DFT results

| Crystal | Symmetry | Case | Theory | Remark | Result |
|---|---|---|---|---|---|
| SrCuNiAs2 | I-4m2 | (100) facet, 6.2 Å thin film | DFT-PBE | - | density of states within about 0.2 eV of the Fermi level 0.559 states/eV per atom |
| rock-salt hafnium(IV) carbide | - | (110) facet, 9.8 Å thin film | DFT-PBE | - | density of states within about 0.2 eV of the Fermi level 0.316 states/eV per atom |
| molybdenum monophosphide | P6_3/mmc | (10-10) facet, 8.3 Å thin film | DFT-PBE | - | density of states within about 0.2 eV of the Fermi level 0.646 states/eV per atom |
| Ge | Ia-3 | (110) surface, 10.0 Å film, hydrogen-capped | DFT-PBE | doubtful | density of states within about 0.2 eV of the Fermi level 0.023 states/eV per atom |
| zirconium(IV) telluride | P-3m1 | 2D slab, 1 monolayer | PBE+D3(BJ) | - | density of states within about 0.2 eV of the Fermi level 0.346 states/eV per atom |
| CsCl-type ScCd | - | (110) facet, 9.9 Å thin film | WC | - | density of states within about 0.2 eV of the Fermi level 1.426 states/eV per atom |
| Pt2Al3 | P-3m1 | (10-10) facet, 3.6 Å thin film | DFT-PBE | - | density of states within about 0.2 eV of the Fermi level 0.542 states/eV per atom |
| rutile-type chromium(IV) oxide | - | (100) facet, 4.4 Å thin film | DFT-PBEsol | - | density of states within about 0.2 eV of the Fermi level 0.346 states/eV per atom; spin polarisation near the Fermi level 100 %; largest spin moment on one atom 2.031 μB |
| B2 YRh | Pm-3m | (110) facet, 14.4 Å thin film | rev-vdW-DF2 | - | density of states within about 0.2 eV of the Fermi level 0.652 states/eV per atom |
| TaVO4 | Cmmm | (010) facet, 10.1 Å thin film | DFT-PBE | - | density of states within about 0.2 eV of the Fermi level 0.553 states/eV per atom; spin polarisation near the Fermi level 92.84 %; largest spin moment on one atom 1.766 μB |
| MoRu | P-6m2 | (11-20) surface, 6.8 Å film | DFT-PBEsol | - | density of states within about 0.2 eV of the Fermi level 1.206 states/eV per atom |
| Li5Al4 | P-3m1 | - | DFT (r2SCAN) | - | density of states within about 0.2 eV of the Fermi level 0.137 states/eV per atom |
| TiVSi4 | Amm2 | - | optB88-vdW | - | density of states within about 0.2 eV of the Fermi level 0.484 states/eV per atom |
| Ti3Sn | Cmcm | (001) facet, 7.1 Å thin film | PW91 | - | density of states within about 0.2 eV of the Fermi level 1.831 states/eV per atom |
| HgLiTe | Pnma | (100) facet, 11.8 Å thin film | DFT-PBE | doubtful: the cells may differ in a second way, such as a distortion that only some of them made, so their differences needn't come from the stated change | density of states within about 0.2 eV of the Fermi level 0.116 states/eV per atom |
| TaNbCN | P3m1 | (11-20) facet, 7.5 Å thin film | DFT-PBE | - | density of states within about 0.2 eV of the Fermi level 0.678 states/eV per atom |